Calculated properties

Q: What does r2SCAN on HSE06 geometries give for N on O's site next to Sc on Hf's site in HfO2 [Pca21] (charge +3, spin 1/2, on the O site with 3 Hf at a mean 2.10 Å, about C1 symmetry, nucleus: Hf with 6 O at 2.04 to 2.23 Å and 1 N at 2.30 Å, 2.3 Å from the atom with the most spin) (remark: the electron may be partly the host's own)?
A: The spin density integrated over the atom's Voronoi cell is 0.003 electrons.

Task: estimate the transition-state theory on RPBE//r2SCAN+rVV10 result for the reaction Ga(C2H5)3(g) + NH2* → NH(Ga(C2H5)2)* + C2H6(g) (exchange with a surface group; the two bonds swap partners) at a surface In atom on InN(0001) with H background coverage around the reaction site (H on 3 of every 4 surface atoms, including a neighbouring In, 1.30 nm² slab cell) (remark: not checked against measurements; a higher saddle may lie on the way; a lower path may exist; the saddle covers only a later part of the step; the surface rearranged as it relaxed).
Answer: log10 of the rate constant in s⁻¹ from the start of the path at 400 °C 0.8, log10 of the rate constant in s⁻¹ from the start of the path at 550 °C 3.1 and log10 of the rate constant in s⁻¹ from the start of the path at 700 °C 4.6

Task: estimate the hybrid DFT (HSE06) result for a Te dopant on a Se site in tetragonal MgZnSe₂ [P4̄m2] (alloy with an ordered atomic arrangement) (remark: a charge may not be stable; the host's gap may be too narrow).
Answer: charge-state transition level (2+/0) referenced to the VBM 0.04 eV and charge-state transition level (2+/0) under the CBM 2.91 eV

Task: estimate the DFT (r2SCAN) result for an O atom (bonded to 2 Ga and 1 Zn; 2.85 Å from the defect) at interstitial H (charge -1; as a hydroxyl; nearest metals Zn at 2.3 Å, Zn at 2.5 Å, Zn at 2.6 Å, Zn at 2.6 Å and Ga at 2.8 Å) in amorphous GaZnO_x (Ga/Zn = 1/1) (remark: such values missed their lab check; a learned potential made the glass; metals trap two of the electrons).
Answer: ¹⁷O quadrupole coupling constant (C_Q) 5.87 MHz and η (EFG) 0.27

Task: estimate the ωB97X-D3(BJ) result for the reactant complex (RC) for the ligand-exchange reaction Al(C₂H₅)F₂ + Zn(C₂H₅)₂ → Al(C₂H₅)₂F + Zn(C₂H₅)F in the gas phase (singlet state).
Answer: zinc–fluorine distance for the bond that the reaction forms 2.30 Å and zinc-fluorine bond order from Mayer analysis for the bond that the reaction forms 0.17

Task: estimate the HSE06 on r2SCAN geometries result for a Ga atom (bonded to 4 O; 2.43 Å from the defect) at an O vacancy holding two H (charge +2; as one H on metal and a hydroxyl; the missing O was bonded to 1 In, 1 Ga and 1 Zn; nearest metals Ga at 2.0 Å, In at 2.2 Å, Zn at 2.2 Å, Ga at 3.2 Å and Ga at 3.8 Å) in amorphous oxide with a metal composition of In:Ga:Zn = 1:4:1 (remark: such values missed their lab check; a learned potential made the glass; the sign means little, as η is near 1).
Answer: nuclear quadrupole coupling constant C_Q of ⁷¹Ga -22.8 MHz

Q: What does PBEsol + harmonic transition-state theory on rescaled r2SCAN geometries and vibrations give for diffusion of interstitial Cl in cubic HfN (hafnium mononitride) [Fm3̄m] (ground state Cl on a N site with the N atom pushed out, 1 bar Cl₂, dilute limit, no compound formation) (remark: not checked against measurements; the small cell strains the interstitial, raising its energy; the small cell strains the saddle, raising its energy)?
A: The log10 permeability in atoms/(m·s) at 100 °C is -110.4, the log10 permeability in atoms/(m·s) at 400 °C is -53.5 and the log10 permeability in atoms/(m·s) at 800 °C is -27.0.

Task: estimate the RPBE//rev-vdW-DF2 result for the reaction Ti(N(CH3)2)3Cp(g) + 2 SiH3N(CH3)2(g) → TiSi2(s) + CpH(g) + 5 CH3NCH2(g) + 5 H2(g) (remark: this method missed its lab check, putting depositions too far uphill).
Answer: E_elec(products) − E_elec(reactants) 5.44 eV, reaction free energy ΔG(T = 200 °C, pi = 1 bar for each gas) -0.70 eV, reaction free energy ΔG(T = 300 °C, pi = 1 bar for each gas) -1.78 eV and reaction free energy ΔG(T = 400 °C, pi = 1 bar for each gas) -2.87 eV

Task: estimate the RPBE//rev-vdW-DF2 result for HCl* decomposition into Cl* + H* on aluminum/rhodium-terminated RhAl(110) with 6.9 Cl per nm² already adsorbed (surface cell area 1.01 nm²) (remark: not checked against measurements; an adsorbed state may be short-lived).
Answer: reaction energy relative to isolated adsorbed species, without coadsorbate interactions -0.71 eV

Task: estimate the DFT (r2SCAN) result for Sr-substituted, O-deficient nonpolar orthorhombic HfO₂ (Pbcn), with Sr on 3.12% of the cation sites, compensating vacancies on 1.56% and uncompensated vacancies on 3.12% of the O sites (relaxed lattice parameters and positions (zero stress), one Hf₃₁SrO₆₁ SQS, no configurational averaging) (remark: not checked against measurements; an electronic state is unsure).
Answer: shortest edge length of the pseudo-cubic unit cell 4.925 Å, intermediate pseudocubic lattice parameter 5.226 Å and max(apc, bpc, cpc) 5.718 Å

Task: estimate the TASK on r2SCAN geometries result for InAlP2 (P-4m2) with Si on 12.5% of the Al sites (1.4×10²¹ cm⁻³) (ordered alloy, periodic array of neutral dopants, at the undoped r2SCAN lattice, no spin-orbit coupling) (remark: the same calculation in HSE06 missed its lab check; the sampled k-points may miss some valleys).
Answer: optical effective mass of electrons m*_opt 0.495 m₀ and ħω_p 1.95 eV

Task: estimate the ωB97M-V/SMD//B3LYP-D4 result for the aqueous oxidation of the Si-H bond of SiH-H on an edge of a ten-atom cage cut from silicon and capped with H, as on a (100) face (a cluster model of silicon) by H2SO5 (concerted oxidation pathway, 3 extra explicit waters, 1 mol L⁻¹ pre-associated etchant) (remark: this method missed its lab check; probably too high, as this functional overestimates saddles with a long O-O bond).
Answer: electronic energy of the transition state relative to the separated reactants (Si-O forms, H-O forms, Si-H breaks, O-O breaks and H transfer) 96.4 kJ/mol

Task: estimate the ωB97M-V/SMD//B3LYP-D4 result for wet-chemical oxidation of the Si-H bond in Si(OH)₃-H with an aqueous H₂SO₅ solution (3 extra waters included explicitly, relative to the preassociated etchant at 1 M, multistep oxidation path) (remark: this method missed its lab check).
Answer: gas-phase electronic term ΔE‡_gas of the Gibbs energy of activation at 25 °C 8.7 kJ/mol, contribution of implicit solvation to the free energy of activation at 25 °C 43.0 kJ/mol, zero-point component ΔE_ZPE of the Gibbs activation energy at 25 °C -1.8 kJ/mol, thermal enthalpy term ΔH‡_therm of the Gibbs energy of activation at 25 °C -0.7 kJ/mol and activation entropy term −TΔS‡ at 25 °C 50.9 kJ/mol

Q: What does LDA on r2SCAN+rVV10 geometries give for a short-circuited RuAl(110)/Hf₀.₅Zr₀.₅O₂(001)/RuAl(110) capacitor with a ferroelectric Pca2_1 film (8 cation planes thick, ordered alloy, CsCl-type RuAl strained to fit the film, abrupt single-domain model, polarization counted from cubic fluorite, with 1/2 O removed and 1/2 F added for each outermost cation at its top interface, polarized away from the top interface) (remark: not checked against measurements; includes any change in the interface's reconstruction)?
A: The energy change from the stoichiometric interface (relative to O2 and F2 at 0 K, uncorrected) is 0.37 eV per O replaced.

Task: estimate the DD-r2SCAN result for a Ni dopant on a Ge site in rutile germanium oxide [P4₂/mnm] (net magnetization 0 μB (q = 0), 1 μB (q = -1)).
Answer: charge-state transition level (0/−) referenced to the VBM 1.41 eV and charge-state transition level (0/−) under the CBM 3.59 eV

Q: What does rev-vdW-DF2 give for the reaction SiF₃* → SiF₂* + F* on Si-terminated ZrSi₂(021) (axes c < a < b) (remark: not checked against measurements)?
A: The reaction energy relative to isolated adsorbed species, without coadsorbate interactions is 0.05 eV.

Q: What does rev-vdW-DF2 give for the transition state for diffusion of C into the ferromagnetic Co(0001) surface (2.1 C atoms/nm², between its most stable site up to 2.15 Å deep and that 2.15 to 4.3 Å deep)?
A: The maximum relaxation distance of any host atom is 0.29 Å and the host-lattice strain energy is 1.43 eV.

Task: estimate the HSE06 ΔSCF on r2SCAN+rVV10 geometries result for an O atom (in C12H10Co2O6; bonded to C; 4.1 Å above the adsorbate-free surface's top heavy atom) of reacted dicobalt hexacarbonyl tert-butylacetylene (rearranged) on clean AlN(101̄0) surface (adsorption density 0.59 nm⁻²) (remark: not checked against measurements; other products may be lower; less sure, as electrons probably drifted into a level that the hole pulls down).
Answer: core-level O 1s binding-energy shift (relative to O bonded to C in gaseous CCTBA) -0.31 eV

Task: estimate the r2SCAN+rVV10 result for the reaction ZnEt* → Zn* + Et* (further dissociation; following ZnEt2 → ZnEt* + Et*; the grafted Zn is bonded to one O of the surface) on clean monoclinic ZrO₂(1̄11) (1.33 nm² surface cell) (remark: not checked against measurements; the saddle may be that of another motion).
Answer: Ea 2.17 eV, Ea,rev 0.04 eV and maximum uphill energy along the reaction pathway, from any state to any later one 2.17 eV

Task: estimate the LAK on r2SCAN geometries result for an O atom (bonded to 4 Zn; 3.95 Å from the defect) at interstitial H (charge +1; as a hydroxyl; nearest metals Zn at 2.4 Å, Zn at 2.4 Å, Zn at 2.6 Å, Zn at 2.6 Å and In at 2.7 Å) in amorphous InZnO_x (In/Zn = 1/5) (remark: such values missed their lab check; a learned potential made the glass).
Answer: ¹⁷O quadrupole coupling constant (C_Q) -2.87 MHz

Task: estimate the HSE06 on r2SCAN geometries result for an O atom (bonded to 1 In, 1 Ga and 1 Zn; 3.49 Å from the defect) at an O vacancy (charge +2; the missing O was bonded to 1 In, 2 Ga and 1 Zn; nearest metals Zn at 2.2 Å, Ga at 2.3 Å, Ga at 2.4 Å, In at 2.5 Å and Zn at 3.4 Å) in amorphous oxide with a metal composition of In:Ga:Zn = 3:1:2 (remark: such values missed their lab check; a learned potential made the glass).
Answer: ¹⁷O quadrupole coupling constant (C_Q) 5.32 MHz

Task: estimate the HISS result for an As dopant on a Ga site in GaP (gallium(III) phosphide) (net magnetization 0 μB (q = 0), 1 μB (q = -1)) (remark: from an extrapolated curve; such barriers missed their lab check, and real ones can be far lower).
Answer: Marcus barrier for electron capture in charge state 0 0.07 eV

Task: estimate the r2SCAN + a Boltzmann size-effect model result for orthorhombic Pd₂In [Pnma] ((110) single crystal, in-plane transport perpendicular to [11̄0], fully diffuse surface scattering (p = 0)) (remark: not checked against measurements; its bulk resistivity comes from a calculation that missed its lab check).
Answer: electrical resistivity at T = 295 K for a square cross-section interconnect line with 5 nm width 19.9 micro-ohm cm, electrical resistivity at T = 295 K for a square cross-section interconnect line with 10 nm width 13.6 micro-ohm cm and electrical resistivity at T = 295 K for a square cross-section interconnect line with 20 nm width 10.3 micro-ohm cm

Task: estimate the PBEsol ΔSCF on r2SCAN+rVV10 geometries result for a surface Ta atom (bonded to 10 Ta, and to Cl and Ti of the adsorbate; 0.1 Å above the adsorbate-free surface's top heavy atom; one of 2 alike) beside the adsorbed product of the step TiCl3* → TiCl2* + Cl* (earlier: TiCl4 dissociates at its bond to Cl) on clean (110) surface of tantalum (adsorption density 0.81 nm⁻²) (remark: its lab check passed, but had no case like this; may be in another magnetic state; the product may have lower forms).
Answer: Ta 4f7/2 BE (vs. EF, one-point calibration to experiment) 22.07 eV and Ta 4f7/2 relative binding energy (substrate line set to zero) 0.50 eV

Q: What does r2SCAN+rVV10//rev-vdW-DF2 give for HCOOH* → HCO* + OH* on Ir(211) precovered with 12.8 F atoms/nm² (surface cell area 1.09 nm²) (remark: the same calculation in rev-vdW-DF2 missed its lab check on clean surfaces' barriers; the layer rearranges into a higher form than its reference, and a lower one may exist; the barrier may be too high, as the path starts above the reactants' lowest state)?
A: The reverse activation energy relative to the separately adsorbed products is 0.97 eV.

Task: estimate the r2SCAN+rVV10 result for a surface W atom (bonded to 2 O and 10 W, and to C of the adsorbate; 1.1 Å below the adsorbate-free surface's top heavy atom) beside the adsorbed product of the step ZnEt2 → ZnEt* + Et* on W(110)-(2×1)-O (θ = 1/2, 3-fold hollow sites) (adsorption density 0.88 nm⁻²) (remark: the product may have lower forms).
Answer: minimum W–O bond length 2.06 Å, largest bonded W–O distance 2.11 Å, minimum W–W bond length 2.61 Å, longest W-W bond distance 3.20 Å and length of the W-C bond to the adsorbed species 2.51 Å

Task: estimate the optB88-vdW on rev-vdW-DF2 geometries result for an ordered monolayer of the carboxylic acid C12H24O2 (R-COOH → RCOO* + ½ H2, R = undecyl) on pristine RuAl(110) (3.19 molecules/nm², 2 per cell) (remark: not checked against measurements; r2SCAN+rVV10's magnetism here may be an artefact).
Answer: monolayer formation energy per molecule from the uncoated substrate and the vapor (negative values favorable) -2.53 eV

Task: estimate the rev-vdW-DF2 result for an isolated Zn adatom on monolayer-CH₃-covered Si(111), one CH₃ bonded to each top Si atom (not reacted with the substrate) (remark: the same calculation in r2SCAN+rVV10 missed its lab check).
Answer: E_bind vs. free atom (> 0 if bound) 0.09 eV

Q: What does G0W0@ωB97X-D3(BJ)//ωB97X-D3(BJ) give for gaseous Ta(OEt)2 (name: diethoxotantalum) (remark: not checked against measurements; a ground state's spin is unsure)?
A: The IE of occupied level 1, numbered from the top with degenerate levels merged is 6.5 eV, the IE of occupied level 2, numbered from the top with degenerate levels merged is 7.0 eV, the IE of occupied level 3, numbered from the top with degenerate levels merged is 7.2 eV, the IE of occupied level 4, numbered from the top with degenerate levels merged is 10.7 eV, the IE of occupied level 5, numbered from the top with degenerate levels merged is 11.4 eV and the IE of occupied level 6, numbered from the top with degenerate levels merged is 11.5 eV.

Task: estimate the PBE0-D3(BJ) on r2SCAN+rVV10 geometries result for the reaction Si-H + NH3 → Si-NH2 + H2 of one molecule with one Si-H bond in Si-rich a-SiN:H with 13 at.% H (Si₅₂N₅₆H₁₆ model) (r(Si–H) = 1.48 Å, one bond selected for low ETS, attacked Si CN = 1 (H) + 3 (N), leaving H CN = 1 (Si)) (remark: the glass is a bond-switching model).
Answer: calculated Eg (Γ point, unreacted cell without the molecule) 4.08 eV, calculated Γ-point electronic gap of the cell in the initial state (molecule in place, not yet reacted) 3.83 eV and calculated band gap Eg of the simulation cell (Γ point, product) 4.07 eV

Task: estimate the HSE06 on r2SCAN geometries result for an O atom (bonded to 2 In and 1 Ga; 3.32 Å from the defect) at an O vacancy holding one H (charge -1; as H on metal; the missing O was bonded to 2 In and 1 Ga; nearest metals Ga at 1.9 Å, In at 2.2 Å, In at 2.3 Å, In at 3.0 Å and In at 3.6 Å) in amorphous InGaO_x (In/Ga = 2/1) (remark: such values missed their lab check; a learned potential made the glass; it may ionize in a larger cell; metals trap two of the electrons, and in HSE06 such forms are almost never as stable as charge +1; includes a lasting rearrangement of the glass).
Answer: ¹⁷O quadrupole coupling constant (C_Q) 4.60 MHz

Task: estimate the DFT (r2SCAN) result for Ir on Al's site in V2AlC [P63/mmc] (remark: not checked against measurements).
Answer: heat of solution of iridium (references: bulk Ir and bulk Al) 0.03 eV